Cd3HgS2Te2 (R3m) by Stillinger-Weber (force field) → elastic stiffness c44 22.50 GPa, Poisson's ratio (Voigt–Reuss–Hill average) 0.293, polycrystalline longitudinal elastic wave velocity vl 3.598 km/s, polycrystalline transverse sound velocity 1.947 km/s, Debye temperature from elastic wave velocities 210.4 K
PrRhSi (P4/nmm) by PET-OMat-S (machine-learned potential) → elastic stiffness c44 43.28 GPa, Poisson's ratio (Voigt–Reuss–Hill average) 0.199, polycrystalline longitudinal elastic wave velocity vl 3.906 km/s, polycrystalline transverse sound velocity 2.394 km/s, Debye temperature from elastic wave velocities 285.9 K
CuHg2GaSe4 (I-4) by SevenNet-0 (machine-learned potential) → elastic stiffness c44 18.97 GPa, Poisson's ratio (Voigt–Reuss–Hill average) 0.372, polycrystalline longitudinal elastic wave velocity vl 3.187 km/s, polycrystalline transverse sound velocity 1.440 km/s, Debye temperature from elastic wave velocities 162.3 K
In5P2As3 (R3m) by PET-MAD-S 1.6 (machine-learned potential) → elastic stiffness c44 22.70 GPa, Poisson's ratio (Voigt–Reuss–Hill average) 0.309, theoretical Vickers hardness (Hv, empirical model) 3.928 GPa, polycrystalline longitudinal elastic wave velocity vl 4.238 km/s, polycrystalline transverse sound velocity 2.229 km/s, Debye temperature from elastic wave velocities 246.5 K
RuAg3 (P-6m2) by SevenNet-0 (machine-learned potential) → elastic stiffness c44 6.91 GPa, Poisson's ratio (Voigt–Reuss–Hill average) 0.426, polycrystalline longitudinal elastic wave velocity vl 3.461 km/s, polycrystalline transverse sound velocity 1.246 km/s, Debye temperature from elastic wave velocities 164.2 K
CaAu2Te2 (P-3m1) by rev-vdW-DF2 → elastic stiffness c44 7.46 GPa, Poisson's ratio (Voigt–Reuss–Hill average) 0.336, polycrystalline longitudinal elastic wave velocity vl 2.643 km/s, polycrystalline transverse sound velocity 1.313 km/s, Debye temperature from elastic wave velocities 143.9 K
tetraarsenic triselenide (R-3m) by MACE-MPA-0+D3(BJ) (machine-learned potential) → elastic stiffness c44 31.45 GPa, Poisson's ratio (Voigt–Reuss–Hill average) 0.300
TiPdAl5 (P4/mmm) by SevenNet-0 (machine-learned potential) → elastic stiffness c44 26.36 GPa, Poisson's ratio (Voigt–Reuss–Hill average) 0.393, polycrystalline longitudinal elastic wave velocity vl 5.783 km/s, polycrystalline transverse sound velocity 2.432 km/s, Debye temperature from elastic wave velocities 322.0 K
Nb2IrCo3 (R-3m) by PET-OMat-S (machine-learned potential) → elastic stiffness c44 115.5 GPa, Poisson's ratio (Voigt–Reuss–Hill average) 0.295, polycrystalline longitudinal elastic wave velocity vl 5.766 km/s, polycrystalline transverse sound velocity 3.110 km/s, Debye temperature from elastic wave velocities 433.2 K
CdSc2S4 (P-42m) by PET-OMat-S (machine-learned potential) → elastic stiffness c44 12.28 GPa, Poisson's ratio (Voigt–Reuss–Hill average) 0.330, polycrystalline longitudinal elastic wave velocity vl 3.759 km/s, polycrystalline transverse sound velocity 1.892 km/s, Debye temperature from elastic wave velocities 210.1 K
In8N5P3 (P3m1) by PET-OMat-S (machine-learned potential) → elastic stiffness c44 32.18 GPa, Poisson's ratio (Voigt–Reuss–Hill average) 0.312, theoretical Vickers hardness (Hv, empirical model) 5.452 GPa, polycrystalline longitudinal elastic wave velocity vl 4.803 km/s, polycrystalline transverse sound velocity 2.509 km/s, Debye temperature from elastic wave velocities 310.1 K
ordered In0.8Al0.2As (I-4m2) by PET-OMAD-S (machine-learned potential) → elastic stiffness c44 34.74 GPa, Poisson's ratio (Voigt–Reuss–Hill average) 0.296, theoretical Vickers hardness (Hv, empirical model) 3.915 GPa, polycrystalline longitudinal elastic wave velocity vl 4.120 km/s, polycrystalline transverse sound velocity 2.217 km/s, Debye temperature from elastic wave velocities 245.3 K
In2S2Te (I41md) by PBEsol → elastic stiffness c44 11.64 GPa, Poisson's ratio (Voigt–Reuss–Hill average) 0.235, polycrystalline longitudinal elastic wave velocity vl 2.606 km/s, polycrystalline transverse sound velocity 1.534 km/s, Debye temperature from elastic wave velocities 160.9 K
RuPtP (F-43m) by BLYP → elastic stiffness c44 30.36 GPa, Poisson's ratio (Voigt–Reuss–Hill average) 0.356, polycrystalline longitudinal elastic wave velocity vl 4.776 km/s, polycrystalline transverse sound velocity 2.258 km/s, Debye temperature from elastic wave velocities 301.9 K
Mg2Cu3P (R-3m) by MACE-MPA-0 (machine-learned potential) → elastic stiffness c44 36.04 GPa, Poisson's ratio (Voigt–Reuss–Hill average) 0.294, polycrystalline longitudinal elastic wave velocity vl 5.296 km/s, polycrystalline transverse sound velocity 2.858 km/s, Debye temperature from elastic wave velocities 389.1 K
PdNiIn2 (Fm-3m) by PBEsol → elastic stiffness c44 58.40 GPa, unscreened plasma energy averaged over polarisation directions 7.238 eV, direction-averaged ρλ 8.541 10⁻¹⁶ Ω m², Poisson's ratio (Voigt–Reuss–Hill average) 0.386, polycrystalline longitudinal elastic wave velocity vl 4.247 km/s, polycrystalline transverse sound velocity 1.834 km/s
AuAg2In (I-4m2) by PET-OMat-S (machine-learned potential) → elastic stiffness c44 28.61 GPa, Poisson's ratio (Voigt–Reuss–Hill average) 0.424, polycrystalline longitudinal elastic wave velocity vl 3.001 km/s, polycrystalline transverse sound velocity 1.091 km/s, Debye temperature from elastic wave velocities 138.5 K
Al2Se2Te (I41md) by PET-OMat-S (machine-learned potential) → elastic stiffness c44 17.75 GPa, Poisson's ratio (Voigt–Reuss–Hill average) 0.212, polycrystalline longitudinal elastic wave velocity vl 3.340 km/s, polycrystalline transverse sound velocity 2.019 km/s, Debye temperature from elastic wave velocities 214.4 K
ordered HgSe0.4Te0.6 (R3m) by MACE-MPA-0+D3(BJ) (machine-learned potential) → elastic stiffness c44 10.69 GPa, Poisson's ratio (Voigt–Reuss–Hill average) 0.361, polycrystalline longitudinal elastic wave velocity vl 2.702 km/s, polycrystalline transverse sound velocity 1.259 km/s, Debye temperature from elastic wave velocities 131.5 K
BaLaAg2Sn2 (P-3m1) by MACE-MPA-0 (machine-learned potential) → elastic stiffness c44 21.28 GPa, Poisson's ratio (Voigt–Reuss–Hill average) 0.247, polycrystalline longitudinal elastic wave velocity vl 3.154 km/s, polycrystalline transverse sound velocity 1.827 km/s, Debye temperature from elastic wave velocities 195.1 K
ordered Ba0.5Sr0.5CdOS (P3m1) by MACE-MPA-0 (machine-learned potential) → elastic stiffness c44 18.95 GPa, Poisson's ratio (Voigt–Reuss–Hill average) 0.329, polycrystalline longitudinal elastic wave velocity vl 3.926 km/s, polycrystalline transverse sound velocity 1.981 km/s, Debye temperature from elastic wave velocities 231.2 K
Ir3CuAl4 (P4/mmm) by PET-OMAD-S (machine-learned potential) → elastic stiffness c44 118.4 GPa, Poisson's ratio (Voigt–Reuss–Hill average) 0.316, polycrystalline longitudinal elastic wave velocity vl 5.157 km/s, polycrystalline transverse sound velocity 2.674 km/s, Debye temperature from elastic wave velocities 376.2 K
Be2Zn3S2Se3 (R3m) by PET-OMat-S (machine-learned potential) → elastic stiffness c44 31.18 GPa, Poisson's ratio (Voigt–Reuss–Hill average) 0.275, polycrystalline longitudinal elastic wave velocity vl 5.115 km/s, polycrystalline transverse sound velocity 2.848 km/s, Debye temperature from elastic wave velocities 349.1 K
TiV5W2 (I4/mmm) by PET-MAD-S 1.6 (machine-learned potential) → elastic stiffness c44 34.91 GPa, Poisson's ratio (Voigt–Reuss–Hill average) 0.385, polycrystalline longitudinal elastic wave velocity vl 4.705 km/s, polycrystalline transverse sound velocity 2.036 km/s, Debye temperature from elastic wave velocities 280.8 K
B7As2Sb5 (R3m) by MACE-MPA-0+D3(BJ) (machine-learned potential) → elastic stiffness c44 47.86 GPa, Poisson's ratio (Voigt–Reuss–Hill average) 0.324, theoretical Vickers hardness (Hv, empirical model) 7.981 GPa, polycrystalline longitudinal elastic wave velocity vl 5.880 km/s, polycrystalline transverse sound velocity 3.004 km/s, Debye temperature from elastic wave velocities 390.5 K
TiRh2Ga (I4/mmm) by PET-OMat-S (machine-learned potential) → elastic stiffness c44 93.38 GPa, Poisson's ratio (Voigt–Reuss–Hill average) 0.315, polycrystalline longitudinal elastic wave velocity vl 5.694 km/s, polycrystalline transverse sound velocity 2.957 km/s, Debye temperature from elastic wave velocities 405.2 K
Hf4C3N (P4/mmm) by PET-MAD-S 1.6 (machine-learned potential) → elastic stiffness c44 151.5 GPa, Poisson's ratio (Voigt–Reuss–Hill average) 0.191, polycrystalline longitudinal elastic wave velocity vl 5.925 km/s, polycrystalline transverse sound velocity 3.661 km/s, Debye temperature from elastic wave velocities 521.1 K
Ga2Al4P3Bi3 (P-4m2) by PET-MAD-S 1.6+D3(BJ) (machine-learned potential) → elastic stiffness c44 41.38 GPa, Poisson's ratio (Voigt–Reuss–Hill average) 0.275, polycrystalline longitudinal elastic wave velocity vl 4.401 km/s, polycrystalline transverse sound velocity 2.453 km/s, Debye temperature from elastic wave velocities 276.7 K
TiTa2Ru3 (P4/mmm) by PET-OMAD-S (machine-learned potential) → elastic stiffness c44 87.95 GPa, Poisson's ratio (Voigt–Reuss–Hill average) 0.362, polycrystalline longitudinal elastic wave velocity vl 5.062 km/s, polycrystalline transverse sound velocity 2.352 km/s, Debye temperature from elastic wave velocities 319.8 K
KHBr2 (R-3m) by vdW-DF2 (remark: doubtful: it relaxed to a cell whose proportions differ from the given one's by over 8%) → elastic stiffness c44 -1.32 GPa
Sc2Fe3Ir (R-3m) by HSE06 (remark: doubtful) → elastic stiffness c44 92.12 GPa, Poisson's ratio (Voigt–Reuss–Hill average) 0.252, polycrystalline longitudinal elastic wave velocity vl 5.492 km/s, polycrystalline transverse sound velocity 3.162 km/s, Debye temperature from elastic wave velocities 416.5 K
BaRhGa (P4/nmm) by MACE-MPA-0 (machine-learned potential) (remark: doubtful: it relaxed to a cell whose proportions differ from the given one's by over 8%) → elastic stiffness c44 9.16 GPa, Poisson's ratio (Voigt–Reuss–Hill average) 0.171, polycrystalline longitudinal elastic wave velocity vl 1.928 km/s, polycrystalline transverse sound velocity 1.214 km/s, Debye temperature from elastic wave velocities 129.0 K